Computed values

When Pb4SeSTe2 in P4/mmm is calculated with hybrid DFT (HSE06) (remark: doubtful: it includes the strain energy of another functional's geometry), the enthalpy of mixing ΔH_mix from the P4/mmm end members Pb2SeTe and Pb2STe is 1.839 meV/atom.